Task: estimate the TM result for the (110) surface of Sn4CdSe5 (I4/m) (13.2 Å slab).
Answer: VBM depth below vacuum 4.28 eV

Q: What does HSE06 give for the (11-20) surface of PdYAs (P6_3mc) (4.3 Å slab) (remark: doubtful: this k-mesh is coarse for a metal)?
A: The VBM depth below vacuum is 4.86 eV.

Task: estimate the HSE12 result for the (010) surface of BeZnTe2 (Pna21) (16.5 Å film).
Answer: VBM depth below vacuum 5.86 eV

Task: estimate the r2SCAN result for the (010) surface of Cd2ZnSe3 (Imm2) (18.9 Å film).
Answer: VBM depth below vacuum 5.86 eV

Task: estimate the PBEsol result for a (100) surface slab of hafnium oxide (thickness ≈ 7 Å).
Answer: VBM depth below vacuum 5.84 eV

Q: What does r2SCAN+rVV10 give for the (010) surface of FeSeS (P2_1/c) (11.0 Å slab)?
A: The VBM depth below vacuum is 5.16 eV.

Task: estimate the r2SCAN+D4 result for the (100) surface of CsNaTe (P4/nmm) (10.5 Å film).
Answer: VBM depth below vacuum 3.74 eV

Task: estimate the PBEsol result for the (110) surface of VMgO3 (Cmcm) (18.6 Å slab).
Answer: VBM depth below vacuum 3.87 eV